First-principles data

| Formula | Space group | Theory | Remark | Energy of formation [eV per atom] |
|---|---|---|---|---|
| Ag3CuPd2Sn2 | Amm2 | PBE | doubtful: it includes the strain energy of another functional's geometry | -0.13 |